We ran rev-vdW-DF2 on OH adsorbed on bare IrO2(110) (coverage 0.83 per nm², intact) (remark: the thin slab distorts) and found that its shortest O-Ir bond length between adsorbate and surface is 1.93 angstrom. When H2O adsorbed on a (211) iridium surface already carrying 1.6 acetylacetonate groups per square nanometer (1.82 nm² cell, acac: acetylacetonate) is calculated with rev-vdW-DF2 (remark: the layer rearranges into a lower form than its reference; the search may have missed a lower arrangement of the layer), the minimum adsorbate–surface O–Ir distance is 2.28 angstrom and the internal O-H bond length of the adsorbate is 0.99 angstrom.